Simulation summary

* amorphous Ga-Zn oxide (Ga:Zn = 2:1), Ga atom (bonded to 4 O; 3.36 Å from the defect) at an O vacancy holding one H (charge +1; as H on metal; the missing O was bonded to 2 Ga and 1 Zn; nearest metals Ga at 2.1 Å, Zn at 2.4 Å, Ga at 2.5 Å, Ga at 2.6 Å and Zn at 3.2 Å): r2SCAN (remark: such values missed their lab check; a learned potential made the glass) quadrupole coupling C_Q of ⁷¹Ga -14.1 MHz, field-gradient asymmetry η 0.53
* amorphous In-Ga oxide (In:Ga = 1:5), Ga atom (bonded to 4 O; to 5 O without the defect; 3.75 Å from the defect) at interstitial H (charge -1; as a hydroxyl; nearest metals Ga at 2.2 Å, Ga at 2.3 Å, In at 2.7 Å, Ga at 3.3 Å and Ga at 3.6 Å): HSE06 on r2SCAN geometries (remark: such values missed their lab check; a learned potential made the glass; the structure isn't a minimum in HSE06; it may ionize in a larger cell; metals trap two of the electrons, and in HSE06 such forms are almost never as stable as charge +1) quadrupole coupling C_Q of ⁷¹Ga 19.8 MHz
* amorphous GaZnO_x (Ga/Zn = 5/1), Ga atom (bonded to 4 O; 3.70 Å from the defect) at an O vacancy holding one H (charge -1; as H on metal; the missing O was bonded to 2 Ga and 1 Zn; nearest metals Ga at 1.4 Å, Ga at 1.8 Å, Zn at 2.8 Å, Ga at 3.2 Å and Ga at 3.3 Å): LAK on r2SCAN geometries (remark: such values missed their lab check; a learned potential made the glass; metals trap two of the electrons) quadrupole coupling C_Q of ⁷¹Ga 24.9 MHz
* amorphous InGaO_x (In/Ga = 1/2), Ga atom (bonded to 4 O; to 5 O without the defect; 2.13 Å from the defect) at an O vacancy (charge +2; the missing O was bonded to 3 Ga; nearest metals Ga at 2.0 Å, Ga at 2.1 Å, Ga at 2.2 Å, In at 3.2 Å and Ga at 3.7 Å): LAK on r2SCAN geometries (remark: such values missed their lab check; a learned potential made the glass; includes a lasting rearrangement of the glass) quadrupole coupling C_Q of ⁷¹Ga -19.3 MHz
* amorphous In-Ga-Zn oxide (In:Ga:Zn = 1:4:1), Ga atom (bonded to 4 O; 4.00 Å from the defect) at an O vacancy holding one H (charge -1; as H on metal; the missing O was bonded to 3 Ga and 1 Zn; nearest metals Ga at 1.5 Å, Ga at 1.8 Å, Zn at 2.2 Å, Ga at 2.4 Å and Zn at 3.4 Å): r2SCAN (remark: such values missed their lab check; a learned potential made the glass; it may ionize in a larger cell; metals trap two of the electrons, and in HSE06 such forms are almost never as stable as charge +1) quadrupole coupling C_Q of ⁷¹Ga 18.8 MHz, field-gradient asymmetry η 0.60
* non-crystalline Ga2O3, Ga atom (bonded to 3 O and 1 H; to 4 O without the defect; 1.75 Å from the defect) at an O vacancy holding two H (charge 0; as two H on metals; the missing O was bonded to 3 Ga; nearest metals Ga at 1.8 Å, Ga at 1.9 Å, Ga at 2.0 Å, Ga at 2.8 Å and Ga at 3.2 Å): HSE06 on r2SCAN geometries (remark: such values missed their lab check; a learned potential made the glass) quadrupole coupling C_Q of ⁷¹Ga 27.7 MHz